[AMSET without the carriers' screening of phonons (r2SCAN's bands fitted to HSE06's, with spin-orbit coupling)] MgCdSe4 [P21/c], temperature: 600, bands: hse06, carriers: holes, doping: 19: AMSET thermopower at 600 K for 10¹⁹ cm⁻³ hole doping = 350 uV/K, AMSET-calculated p-type power factor maximized over carrier concentration at 600 K = 7.9 μW/(cm K²), AMSET best-axis power factor S²σ at optimal hole doping at 600 K = 13.2 μW/(cm K²), thermoelectric power factor (PF) anisotropy ratio, best/worst axis, with hole doping optimized for the best axis (AMSET, T = 600 K) = 2.0, dimensionless figure of merit at 600 K, optimized over hole concentration, for an assumed phonon thermal conductivity = 0.32
[AMSET without the carriers' screening of phonons (r2SCAN's bands fitted to HSE06's, with spin-orbit coupling)] ruthenium phosphide RuP4 [P21/c], temperature: 600, bands: hse06, carriers: holes, doping: 19: AMSET thermopower at 600 K for 10¹⁹ cm⁻³ hole doping = 315 uV/K, AMSET-calculated p-type power factor maximized over carrier concentration at 600 K = 23.9 μW/(cm K²), AMSET best-axis power factor S²σ at optimal hole doping at 600 K = 46.6 μW/(cm K²), thermoelectric power factor (PF) anisotropy ratio, best/worst axis, with hole doping optimized for the best axis (AMSET, T = 600 K) = 4.5, dimensionless figure of merit at 600 K, optimized over hole concentration, for an assumed phonon thermal conductivity = 0.73
[AMSET without the carriers' screening of phonons (r2SCAN's bands fitted to HSE06's, with spin-orbit coupling)] Rb2TlGaSn4 intermetallic [Cc], temperature: 600, bands: hse06, carriers: holes, doping: 19: AMSET thermopower at 600 K for 10¹⁹ cm⁻³ hole doping = 330 uV/K, AMSET-calculated p-type power factor maximized over carrier concentration at 600 K = 39.1 μW/(cm K²), AMSET best-axis power factor S²σ at optimal hole doping at 600 K = 48.2 μW/(cm K²), thermoelectric power factor (PF) anisotropy ratio, best/worst axis, with hole doping optimized for the best axis (AMSET, T = 600 K) = 1.8, dimensionless figure of merit at 600 K, optimized over hole concentration, for an assumed phonon thermal conductivity = 1.10
[AMSET without the carriers' screening of phonons (r2SCAN's bands fitted to HSE06's, with spin-orbit coupling)] Ag2AuTaTe4 [P-42m], temperature: 600, bands: hse06, carriers: holes, doping: 19: AMSET thermopower at 600 K for 10¹⁹ cm⁻³ hole doping = 317 uV/K, AMSET-calculated p-type power factor maximized over carrier concentration at 600 K = 18.0 μW/(cm K²), AMSET best-axis power factor S²σ at optimal hole doping at 600 K = 23.5 μW/(cm K²), thermoelectric power factor (PF) anisotropy ratio, best/worst axis, with hole doping optimized for the best axis (AMSET, T = 600 K) = 1.6, dimensionless figure of merit at 600 K, optimized over hole concentration, for an assumed phonon thermal conductivity = 0.67
[AMSET without the carriers' screening of phonons (r2SCAN's bands fitted to HSE06's, with spin-orbit coupling)] Ag2ZnSiTe4 [I-4], temperature: 600, bands: hse06, carriers: holes, doping: 19: AMSET thermopower at 600 K for 10¹⁹ cm⁻³ hole doping = 360 uV/K, AMSET-calculated p-type power factor maximized over carrier concentration at 600 K = 17.3 μW/(cm K²), AMSET best-axis power factor S²σ at optimal hole doping at 600 K = 18.2 μW/(cm K²), thermoelectric power factor (PF) anisotropy ratio, best/worst axis, with hole doping optimized for the best axis (AMSET, T = 600 K) = 1.2, dimensionless figure of merit at 600 K, optimized over hole concentration, for an assumed phonon thermal conductivity = 0.62
[AMSET, without screening, in r2SCAN with spin-orbit coupling] gallium telluride Ga2Te5 [I4/m], temperature: 600, carriers: holes, doping: 19: AMSET thermopower at 600 K for 10¹⁹ cm⁻³ hole doping = 485 uV/K
[AMSET without the carriers' screening of phonons (r2SCAN's bands fitted to HSE06's, with spin-orbit coupling)] sodium yttrium tin telluride NaYSnTe3 [Imm2], temperature: 600, bands: hse06, carriers: holes, doping: 19: AMSET thermopower at 600 K for 10¹⁹ cm⁻³ hole doping = 375 uV/K, AMSET-calculated p-type power factor maximized over carrier concentration at 600 K = 16.7 μW/(cm K²), AMSET best-axis power factor S²σ at optimal hole doping at 600 K = 46.4 μW/(cm K²), thermoelectric power factor (PF) anisotropy ratio, best/worst axis, with hole doping optimized for the best axis (AMSET, T = 600 K) = 30.5, dimensionless figure of merit at 600 K, optimized over hole concentration, for an assumed phonon thermal conductivity = 0.53
[AMSET without the carriers' screening of phonons (r2SCAN's bands fitted to HSE06's, with spin-orbit coupling)] In2SiTe [I-42d], temperature: 600, bands: hse06, carriers: holes, doping: 19: AMSET thermopower at 600 K for 10¹⁹ cm⁻³ hole doping = 355 uV/K, AMSET-calculated p-type power factor maximized over carrier concentration at 600 K = 24.6 μW/(cm K²), AMSET best-axis power factor S²σ at optimal hole doping at 600 K = 25.1 μW/(cm K²), thermoelectric power factor (PF) anisotropy ratio, best/worst axis, with hole doping optimized for the best axis (AMSET, T = 600 K) = 1.1, dimensionless figure of merit at 600 K, optimized over hole concentration, for an assumed phonon thermal conductivity = 0.82
[AMSET without the carriers' screening of phonons (r2SCAN's bands fitted to HSE06's, with spin-orbit coupling)] CuAuGaAlTe4 [I-4], temperature: 600, bands: hse06, carriers: holes, doping: 19: AMSET thermopower at 600 K for 10¹⁹ cm⁻³ hole doping = 354 uV/K, AMSET-calculated p-type power factor maximized over carrier concentration at 600 K = 23.8 μW/(cm K²), AMSET best-axis power factor S²σ at optimal hole doping at 600 K = 23.9 μW/(cm K²), thermoelectric power factor (PF) anisotropy ratio, best/worst axis, with hole doping optimized for the best axis (AMSET, T = 600 K) = 1.0, dimensionless figure of merit at 600 K, optimized over hole concentration, for an assumed phonon thermal conductivity = 0.82
[AMSET without the carriers' screening of phonons (r2SCAN's bands fitted to HSE06's, with spin-orbit coupling)] K3WN3 [Cmcm], temperature: 600, bands: hse06, carriers: holes, doping: 19: AMSET thermopower at 600 K for 10¹⁹ cm⁻³ hole doping = 599 uV/K, AMSET-calculated p-type power factor maximized over carrier concentration at 600 K = 1.3 μW/(cm K²), AMSET best-axis power factor S²σ at optimal hole doping at 600 K = 2.8 μW/(cm K²), thermoelectric power factor (PF) anisotropy ratio, best/worst axis, with hole doping optimized for the best axis (AMSET, T = 600 K) = 11.3, dimensionless figure of merit at 600 K, optimized over hole concentration, for an assumed phonon thermal conductivity = 0.08
[AMSET without the carriers' screening of phonons (r2SCAN's bands fitted to HSE06's, without spin-orbit coupling)] yttrium bismuth telluride YBiTe3 [R-3m], temperature: 600, bands: hse06, carriers: holes, doping: 19: AMSET thermopower at 600 K for 10¹⁹ cm⁻³ hole doping = 537 uV/K, AMSET-calculated p-type power factor maximized over carrier concentration at 600 K = 13.0 μW/(cm K²), AMSET best-axis power factor S²σ at optimal hole doping at 600 K = 18.5 μW/(cm K²), thermoelectric power factor (PF) anisotropy ratio, best/worst axis, with hole doping optimized for the best axis (AMSET, T = 600 K) = 8.4, dimensionless figure of merit at 600 K, optimized over hole concentration, for an assumed phonon thermal conductivity = 0.60
[AMSET without the carriers' screening of phonons (r2SCAN's bands fitted to HSE06's, with spin-orbit coupling)] sodium copper vanadium oxide NaCu2VO4 [I-42m], temperature: 600, bands: hse06, carriers: holes, doping: 19: AMSET thermopower at 600 K for 10¹⁹ cm⁻³ hole doping = 587 uV/K, AMSET-calculated p-type power factor maximized over carrier concentration at 600 K = 6.6 μW/(cm K²), AMSET best-axis power factor S²σ at optimal hole doping at 600 K = 6.7 μW/(cm K²), thermoelectric power factor (PF) anisotropy ratio, best/worst axis, with hole doping optimized for the best axis (AMSET, T = 600 K) = 1.0, dimensionless figure of merit at 600 K, optimized over hole concentration, for an assumed phonon thermal conductivity = 0.34
[AMSET without the carriers' screening of phonons (r2SCAN's bands fitted to HSE06's, with spin-orbit coupling)] LiHfPdIn intermetallic [F-43m], temperature: 600, bands: hse06, carriers: holes, doping: 19: AMSET thermopower at 600 K for 10¹⁹ cm⁻³ hole doping = 470 uV/K, AMSET-calculated p-type power factor maximized over carrier concentration at 600 K = 91.6 μW/(cm K²), AMSET best-axis power factor S²σ at optimal hole doping at 600 K = 91.6 μW/(cm K²), thermoelectric power factor (PF) anisotropy ratio, best/worst axis, with hole doping optimized for the best axis (AMSET, T = 600 K) = 1.0, dimensionless figure of merit at 600 K, optimized over hole concentration, for an assumed phonon thermal conductivity = 1.97
[AMSET without the carriers' screening of phonons (r2SCAN's bands fitted to HSE06's, with spin-orbit coupling)] strontium copper phosphide SrCuP3 [P212121], temperature: 600, bands: hse06, carriers: holes, doping: 19: AMSET thermopower at 600 K for 10¹⁹ cm⁻³ hole doping = 422 uV/K, AMSET-calculated p-type power factor maximized over carrier concentration at 600 K = 18.6 μW/(cm K²), AMSET best-axis power factor S²σ at optimal hole doping at 600 K = 33.4 μW/(cm K²), thermoelectric power factor (PF) anisotropy ratio, best/worst axis, with hole doping optimized for the best axis (AMSET, T = 600 K) = 3.9, dimensionless figure of merit at 600 K, optimized over hole concentration, for an assumed phonon thermal conductivity = 0.78
[AMSET without the carriers' screening of phonons (r2SCAN's bands fitted to HSE06's, with spin-orbit coupling)] CsIr5S8 [C2/m], temperature: 600, bands: hse06, carriers: holes, doping: 19: AMSET thermopower at 600 K for 10¹⁹ cm⁻³ hole doping = 583 uV/K, AMSET-calculated p-type power factor maximized over carrier concentration at 600 K = 15.3 μW/(cm K²), AMSET best-axis power factor S²σ at optimal hole doping at 600 K = 29.5 μW/(cm K²), thermoelectric power factor (PF) anisotropy ratio, best/worst axis, with hole doping optimized for the best axis (AMSET, T = 600 K) = 6.7, dimensionless figure of merit at 600 K, optimized over hole concentration, for an assumed phonon thermal conductivity = 0.71
[AMSET without the carriers' screening of phonons (r2SCAN's bands fitted to HSE06's, with spin-orbit coupling)] yttrium gold telluride YAuTe2 [P-421m], temperature: 600, bands: hse06, carriers: holes, doping: 19: AMSET thermopower at 600 K for 10¹⁹ cm⁻³ hole doping = 223 uV/K, AMSET-calculated p-type power factor maximized over carrier concentration at 600 K = 9.2 μW/(cm K²), AMSET best-axis power factor S²σ at optimal hole doping at 600 K = 10.2 μW/(cm K²), thermoelectric power factor (PF) anisotropy ratio, best/worst axis, with hole doping optimized for the best axis (AMSET, T = 600 K) = 1.3, dimensionless figure of merit at 600 K, optimized over hole concentration, for an assumed phonon thermal conductivity = 0.26
[AMSET without the carriers' screening of phonons (r2SCAN's bands fitted to HSE06's, with spin-orbit coupling)] AgZnAuSiTe4 [I-4], temperature: 600, bands: hse06, carriers: holes, doping: 19: AMSET thermopower at 600 K for 10¹⁹ cm⁻³ hole doping = 334 uV/K, AMSET-calculated p-type power factor maximized over carrier concentration at 600 K = 16.6 μW/(cm K²), AMSET best-axis power factor S²σ at optimal hole doping at 600 K = 16.9 μW/(cm K²), thermoelectric power factor (PF) anisotropy ratio, best/worst axis, with hole doping optimized for the best axis (AMSET, T = 600 K) = 1.0, dimensionless figure of merit at 600 K, optimized over hole concentration, for an assumed phonon thermal conductivity = 0.58
[AMSET without the carriers' screening of phonons (r2SCAN's bands fitted to HSE06's, with spin-orbit coupling)] Rb2LiSb [P63/mmc], temperature: 600, bands: hse06, carriers: holes, doping: 19: AMSET thermopower at 600 K for 10¹⁹ cm⁻³ hole doping = 366 uV/K, AMSET-calculated p-type power factor maximized over carrier concentration at 600 K = 2.4 μW/(cm K²), AMSET best-axis power factor S²σ at optimal hole doping at 600 K = 3.1 μW/(cm K²), thermoelectric power factor (PF) anisotropy ratio, best/worst axis, with hole doping optimized for the best axis (AMSET, T = 600 K) = 3.5, dimensionless figure of merit at 600 K, optimized over hole concentration, for an assumed phonon thermal conductivity = 0.13
[AMSET without the carriers' screening of phonons (r2SCAN's bands fitted to HSE06's, with spin-orbit coupling)] gallium telluride Ga2Te3 [I-42d], temperature: 600, bands: hse06, carriers: holes, doping: 19: AMSET thermopower at 600 K for 10¹⁹ cm⁻³ hole doping = 390 uV/K, AMSET-calculated p-type power factor maximized over carrier concentration at 600 K = 8.8 μW/(cm K²), AMSET best-axis power factor S²σ at optimal hole doping at 600 K = 11.6 μW/(cm K²), thermoelectric power factor (PF) anisotropy ratio, best/worst axis, with hole doping optimized for the best axis (AMSET, T = 600 K) = 3.6, dimensionless figure of merit at 600 K, optimized over hole concentration, for an assumed phonon thermal conductivity = 0.42
[AMSET without the carriers' screening of phonons (r2SCAN's bands fitted to HSE06's, with spin-orbit coupling)] Cu3Au3Nb2Se8 [R3m], temperature: 600, bands: hse06, carriers: holes, doping: 19: AMSET thermopower at 600 K for 10¹⁹ cm⁻³ hole doping = 484 uV/K, AMSET-calculated p-type power factor maximized over carrier concentration at 600 K = 33.1 μW/(cm K²), AMSET best-axis power factor S²σ at optimal hole doping at 600 K = 35.9 μW/(cm K²), thermoelectric power factor (PF) anisotropy ratio, best/worst axis, with hole doping optimized for the best axis (AMSET, T = 600 K) = 1.3, dimensionless figure of merit at 600 K, optimized over hole concentration, for an assumed phonon thermal conductivity = 1.21
[AMSET without the carriers' screening of phonons (r2SCAN's bands fitted to HSE06's, with spin-orbit coupling)] ordered CdSb0.75As0.25 [P21], temperature: 600, bands: hse06, carriers: holes, doping: 19: AMSET thermopower at 600 K for 10¹⁹ cm⁻³ hole doping = 269 uV/K, AMSET-calculated p-type power factor maximized over carrier concentration at 600 K = 20.8 μW/(cm K²), AMSET best-axis power factor S²σ at optimal hole doping at 600 K = 29.0 μW/(cm K²), thermoelectric power factor (PF) anisotropy ratio, best/worst axis, with hole doping optimized for the best axis (AMSET, T = 600 K) = 1.9, dimensionless figure of merit at 600 K, optimized over hole concentration, for an assumed phonon thermal conductivity = 0.66
[AMSET without the carriers' screening of phonons (r2SCAN's bands fitted to HSE06's, with spin-orbit coupling)] ordered GeSe0.5S0.5 [Pmc21], temperature: 600, bands: hse06, carriers: holes, doping: 19: AMSET thermopower at 600 K for 10¹⁹ cm⁻³ hole doping = 426 uV/K, AMSET-calculated p-type power factor maximized over carrier concentration at 600 K = 14.0 μW/(cm K²), AMSET best-axis power factor S²σ at optimal hole doping at 600 K = 21.5 μW/(cm K²), thermoelectric power factor (PF) anisotropy ratio, best/worst axis, with hole doping optimized for the best axis (AMSET, T = 600 K) = 3.0, dimensionless figure of merit at 600 K, optimized over hole concentration, for an assumed phonon thermal conductivity = 0.50
[AMSET without the carriers' screening of phonons (r2SCAN's bands fitted to HSE06's, with spin-orbit coupling)] Sr6GeN2Se [Pmn21], temperature: 600, bands: hse06, carriers: holes, doping: 19: AMSET thermopower at 600 K for 10¹⁹ cm⁻³ hole doping = 383 uV/K, AMSET-calculated p-type power factor maximized over carrier concentration at 600 K = 4.1 μW/(cm K²), AMSET best-axis power factor S²σ at optimal hole doping at 600 K = 4.4 μW/(cm K²), thermoelectric power factor (PF) anisotropy ratio, best/worst axis, with hole doping optimized for the best axis (AMSET, T = 600 K) = 1.1, dimensionless figure of merit at 600 K, optimized over hole concentration, for an assumed phonon thermal conductivity = 0.21
[AMSET without the carriers' screening of phonons (r2SCAN's bands fitted to HSE06's, with spin-orbit coupling)] Sr2GeI2 [P21/m], temperature: 600, bands: hse06, carriers: holes, doping: 19: AMSET thermopower at 600 K for 10¹⁹ cm⁻³ hole doping = 430 uV/K, AMSET-calculated p-type power factor maximized over carrier concentration at 600 K = 2.8 μW/(cm K²), AMSET best-axis power factor S²σ at optimal hole doping at 600 K = 5.3 μW/(cm K²), thermoelectric power factor (PF) anisotropy ratio, best/worst axis, with hole doping optimized for the best axis (AMSET, T = 600 K) = 27.7, dimensionless figure of merit at 600 K, optimized over hole concentration, for an assumed phonon thermal conductivity = 0.16